Crystal; Space group; System; Functional; Remark; Result
alpha-cristobalite SiO₂ (101) surface, single silanol coverage 4.9 /nm²; -; "reaction O-WF5* + H2O + H2O → O-WF4(OH)* + HF + H2O (co-reactant's ligand exchange; following O-H* + WF6 → O-WF5* + HF; the grafted W is bonded to one O of the surface), 1.63 nm² supercell"; HSE06-D3(BJ)//r2SCAN+rVV10; not checked against measurements; "co-adsorption energy of both molecules before reaction (negative if bound) -1.38 eV; reaction energy (from the separated reactants to the separated products) 0.01 eV; reaction energy (from the separated reactants to the separated products, at the best site found) -0.10 eV; reaction energy (from the separated reactants to the adsorbed products, before desorption) -1.35 eV; desorption energy of both gaseous products 1.36 eV"
elemental silicon; -; Ge in an interstitial position (Geᵢ), μ_tot(q = +2) = 0 μB, μ_tot(q = +1) = 1 μB; DD-r2SCAN; "one charge is never the lowest (negative U); such values missed their lab check"; "relaxation energy (charge +2, from the geometry of charge +1) 0.27 eV; Huang Rhys factor (charge +2, from the geometry of charge +1) 20; effective phonon energy (charge +2, along the +2/+1 configuration coordinate) 14 meV; effective phonon energy (charge +1, along the +2/+1 configuration coordinate) 11 meV; emission width at 0 K (hole capture at charge +1) 0.16 eV"
free-standing (0001) film of 4 cation layers cut from hexagonal (P-3m1) La2O3; -; orientation referred to a 3.9 Å × 3.9 Å × 6.1 Å cell, 2×2 periodic cell, after adsorption of 5 H₂O per 53 Å² on each face; r2SCAN+rVV10; "not checked against measurements; the film left that phase as it relaxed, and what it became depends on the search; the phase may yet survive in DFT"; "mean bond length of H2O bound to 1 cation (at the surface) 2.72 Å; mean Bader charge of H2O bound to 1 cation (at the surface) -0.06 e"
clean W(110); -; "HfCl4 adsorbed on a full inhibitor layer of butyltrihydroxysilane (bound by Si(nBu)(OH)3 → SiC4H11O3* + ½ H2; 5.4 per nm²), surface cell area 1.48 nm²"; rev-vdW-DF2//r2SCAN+rVV10; not checked against measurements; molecular adsorption energy (negative if bound) -0.35 eV
reduced-density amorphous InGaZnO₄ (ρ = 5.24 g cm⁻³); -; "O atom (bonded to 2 Ga and 2 Zn; 2.96 Å from the defect) at interstitial H (charge -1; as H on metal; nearest metals In at 1.7 Å, Ga at 2.7 Å, Zn at 3.0 Å, Zn at 3.3 Å and Ga at 3.5 Å)"; LAK on r2SCAN geometries; "such values missed their lab check; a learned potential made the glass; usually not the lowest form at this charge"; quadrupole coupling C_Q of ¹⁷O -2.55 MHz
RuAl(110) with 4.0 F per nm² on its terrace; -; etch step *AlF2 + *F → AlF3(g) (the Al is an adatom, and takes F from the terrace), 1.00 nm² supercell; r2SCAN+rVV10; "not checked against measurements; r2SCAN+rVV10's magnetism here may be an artefact"; "reaction energy (to the separated products) 1.70 eV; reaction energy (to the adsorbed products, before desorption) -0.09 eV; desorption energy of the gaseous product 1.79 eV"
L10 GaTi; P4/mmm, tetragonal; -; r2SCAN + SOC; not checked against measurements; "product ρλ of resistivity and mean free path (constant mean free path, along a) 8.88 ×10⁻¹⁶ Ω m²; product ρλ of resistivity and mean free path (constant mean free path, along c) 12.6 ×10⁻¹⁶ Ω m²; product ρλ of resistivity and mean free path (constant mean free path, averaged over directions) 9.85 ×10⁻¹⁶ Ω m²"
gaseous GeMe(SiH3); -; name: methyl(silyl)germanium; B2GP-PLYP-D3(BJ)//ωB97X-D3(BJ); not checked against measurements; "vertical ionization energy 8.18 eV; adiabatic ionization energy 7.62 eV; vertical electron affinity 1.10 eV; adiabatic electron affinity 1.26 eV; anion vertical detachment energy 1.35 eV"
gaseous AlHI2; -; name: hydridodiiodoaluminium; CCSD(T)//ωB97X-D3(BJ); not checked against measurements; "vertical electron affinity 0.33 eV; adiabatic electron affinity 1.34 eV; anion vertical detachment energy 2.24 eV"
clean Ru(0001); -; "reaction [C4H7O]* + Hf(NEtMe)4 → NEtMe* + [C4H7O]Hf(NEtMe)3* (Hf(NEtMe)4 = tetrakis(ethylmethylamido)hafnium) at a full inhibitor layer of butanal (bound by butanal → C4H7O* + ½ H2; 3.8 per nm²), less one molecule per cell,, 1.57 nm² surface unit cell, gas-phase pressure of 10 Pa"; transition-state theory on optB88-vdW//r2SCAN+rVV10; "not checked against measurements; with estimated vibrations"; log10 of the rate constant of the reaction from the adsorbed state in s⁻¹ (250 °C) 0.0
180° domain wall on (100) in polar orthorhombic (Pca21) HfO₂; -; tetragonal distortion pattern preserved, polar layers offset by half a unit cell, strain perpendicular to the polar axis of -1.5% along a and 0% along b; DFT (r2SCAN); not checked against measurements; "wall energy 481.2 mJ/m²; barrier for the whole wall to move one step (with oxygen staying in its cation tetrahedron) 9.7 mJ/m²; change in polarization across the wall (with oxygen staying in its cation tetrahedron) 109.4 μC/cm²"
an isolated pair of neutral Mg and Mo atoms; -; lowest electronic state found, positive if the Mo end is positive; scalar-relativistic r2SCAN; -; "dipole moment (0.5 Å apart) 1.66 D; dipole moment (0.6 Å apart) 2.98 D; dipole moment (0.7 Å apart) 3.02 D; dipole moment (0.8 Å apart) 3.18 D; dipole moment (0.9 Å apart) 0.92 D; dipole moment (1 Å apart) 0.62 D"
In-Ga-Zn oxide (amorphous, 1:1:4 metal atomic ratio); -; "Zn atom (neighbours O at 1.90, 1.95, 2.02 and 2.41 Å; nearest metal Zn at 2.74 Å; 3.15 Å from the defect) at an O vacancy holding one H (charge 0; as H on metal; the missing O was bonded to 4 Zn; nearest metals Zn at 1.5 Å, Zn at 2.3 Å, Zn at 2.9 Å, Zn at 3.1 Å and Zn at 3.2 Å)"; DFT (r2SCAN); "a learned potential made the glass; it may ionize in a larger cell; this form is never the stable one in HSE06"; "net s spin on the atom (in its PAW sphere) 0.007 electrons; net p spin on the atom (in its PAW sphere) 0.006 electrons; net d spin on the atom (in its PAW sphere) 0.013 electrons"
clean Cu(111); -; "reaction [C2H3O2]* + Zr(NMe2)4 → NMe2* + [C2H3O2]Zr(NMe2)3* (Zr(NMe2)4 = tetrakis(dimethylamido)zirconium) at a full inhibitor layer of acetic acid (bound by AcOH → C2H3O2* + ½ H2; 6.7 per nm²), less one molecule per cell,, 1.48 nm² surface unit cell, gas-phase pressure of 10 Pa"; transition-state theory on r2SCAN+rVV10; "not checked against measurements; from a constrained structure, not a true saddle; the top may be a constrained point on the way into the layer; with estimated vibrations"; "log10 of the prefactor of the reaction from the adsorbed state in s⁻¹ (250 °C) 10.7; log10 of the rate constant of the reaction from the adsorbed state in s⁻¹ (250 °C) 4.7"
CGe₃Lu₅; P6₃/mcm, hexagonal; r2SCAN-relaxed structure; LAK + Boltzmann transport with a constant mean free path; "the same calculation in r2SCAN missed its lab check; so anisotropic that a polycrystal's value can lie far from the mean"; "ordinary weak-field Hall coefficient at 295 K (negative if electron-like) (field along a) 11.0 ×10⁻¹⁰ m³/C; ordinary weak-field Hall coefficient at 295 K (negative if electron-like) (field along c) -15.6 ×10⁻¹⁰ m³/C; ordinary weak-field Hall coefficient at 295 K (negative if electron-like) (averaged over directions) 2.12 ×10⁻¹⁰ m³/C"
the gas-phase dissociative ionization e⁻ + SeH(NH2) → Se(NH2)⁺ + H + 2 e⁻; -; -; B2GP-PLYP-D3(BJ)//ωB97X-D3(BJ); not checked against measurements; thermochemical threshold energy at 0 K 11.25 eV
wurtzite AlN with Mg on 12.5% of the cation sites and Zr on 12.5% of the cation sites, with the dopants filling whole columns along c; -; stress-free, Al36Mg6Zr6N48 cell; DFT (PBEsol); the same calculation in r2SCAN+rVV10 missed its lab check; electromechanical coupling kt² 12.5 %
the gas-phase dissociative electron attachment e⁻ + iPr-amd → (CH3)2CHNCNCH(CH3)2 + CH3⁻; -; parent molecule: the neutral radical of the N,N'-diisopropylacetamidinato ligand; PBE0-D3(BJ)//ωB97X-D3(BJ); not checked against measurements; thermochemical threshold energy at 0 K 1.19 eV
gaseous SiF(OH); -; name: fluoro(hydroxo)silicon; r2SCAN-D4//ωB97X-D3(BJ); not checked against measurements; "vertical ionization energy 10.20 eV; adiabatic ionization energy 9.57 eV"
beta-trisilicon tetranitride; P6₃/m, hexagonal; Au-for-Si substitution (AuSi), charge state -3, off-center Au, phonon-carrier scattering neglected, directionally averaged; PBEsol (partly with r2SCAN force constants) + T-matrix and Boltzmann transport; "the same calculation in r2SCAN missed its lab check on dopants that give free carriers; the defect's scattering is probably a little low; this method makes the pure crystal's conductivity far too high; a defect's relative effect may be much too large"; "threshold defect concentration (lowering the lattice thermal conductivity at 300 K by 10%) 1.3e+18 cm⁻³; threshold defect concentration (lowering the lattice thermal conductivity at 300 K by 50%) 1.8e+19 cm⁻³"
4H-carborundum; -; Zn-for-Si substitution (ZnSi), 4H polytype, charge 0, spin 1, on the hexagonal site of Si, about Cs symmetry, nucleus: Zn with 4 C at 1.96 to 2.12 Å, part of the defect, 2.12 Å from the atom with the most spin; hybrid DFT (HSE06); the isotropic part lacks core polarization; "isotropic ⁶⁷Zn hyperfine coupling a -44.1 MHz; axial ⁶⁷Zn hyperfine coupling b (A∥ = a + 2b) -5.96 MHz"
In-Ga-Zn oxide (amorphous, 1:2:1 metal atomic ratio); -; "Ga atom (with a share of the trapped electrons; neighbours O at 1.83, 1.92 and 2.01 Å; nearest metal Ga at 2.55 Å; 2.94 Å from the defect) at interstitial H (charge -1; as a hydroxyl; nearest metals Ga at 2.5 Å, Ga at 2.6 Å, Ga at 2.9 Å, Ga at 3.0 Å and Zn at 3.2 Å)"; LAK on r2SCAN geometries; "such values missed their lab check; a learned potential made the glass; metals trap two of the electrons, and in HSE06 such forms are almost never as stable as charge +1"; "quadrupole coupling C_Q of ⁷¹Ga -27.5 MHz; field-gradient asymmetry η 0.55"
dinickel silicide; Pnma, orthorhombic; randomly distributed substitutional Si on Ni sites, c = 3.1/100 per lattice site, or 5% relative to Ni sites only; DFT (PBEsol); -; "shortest distance from Si to the nearest Si 2.39 Å; shortest distance from Si to the nearest Ni 2.22 Å; shortest distance from Ni to the nearest Ni 2.44 Å"
gas-phase dissociative electron attachment e⁻ + GeMe3(dmae) → GeMe3⁻ + dmae; -; dmae: 2-dimethylaminoethoxo; PBE0-D3(BJ)//ωB97X-D3(BJ); not checked against measurements; thermochemical threshold energy at 0 K 2.63 eV